Calculated properties

Hg2O (P-1) | rev-vdW-DF2 | formation energy: -0.23 eV per atom
delafossite AgLuO2 (R-3m) | r2SCAN+rVV10 | volume: 15.4 Å³ per atom
orthorhombic CsBeH3 (Immm) | r2SCAN+rVV10 | change of the mean refractive index with pressure: 35.56 10⁻³ per GPa | largest stress-optic coefficient: 18.2 per TPa | largest acousto-optic figure of merit for longitudinal sound: 26.69 10⁻¹⁵ s³/kg | largest Brillouin figure n⁷p²/ρv: 295.8 10⁻⁹ m² s/kg
aluminium antimonide | r2SCAN+rVV10 with independent particles and r2SCAN+rVV10's gap | electronic permittivity by independent particles: 10.50 | spread of the onset of absorption between polarisations: 0.00 eV; vs experimental value: electronic permittivity = 10.24 (zincblende, from refractive index)
cubic Hf2TcOs (Fm-3m) | phonons alone in r2SCAN, at 300 K | mean free path of electrons at 300 K in r2SCAN: 14.6 nm
rock salt strontia | r2SCAN meta-GGA | density: 5.01 g/cm³ | energy above competing phases: -830 meV/atom | cohesive energy: 5.29 eV/atom; vs experimental value: density = 5.1 g/cm³ (cubic, 298 K), cohesive energy = 1002 kJ/mol (heats of formation)
cubic MgCdO2 (Fd-3m), gap: HSE06, wavelength: 589, thickness: 500 | r2SCAN with independent particles and HSE06's gap | electronic permittivity by independent particles: 3.91
Rb2Ca2TeO6 (C2/m) | phonons at Γ and the response to a field (r2SCAN) | static permittivity, as AMSET was given it: 8.0 | polar phonon's effective energy: 42 meV
rhombohedral Li3PCl6 (R3) | r2SCAN+rVV10 | theoretical least direct gap: 4.58 eV
tetragonal SrMgCd3 (I-4m2) | r2SCAN meta-GGA | magnetic moment: 0.00 μB per atom
tetragonal CdAu2Se4 (P-4) | r2SCAN meta-GGA | electronic permittivity: 11.05
cubic BaCuSi (P213) | r2SCAN, from the optical spectrum | plasma energy of the free electrons: 2.07 eV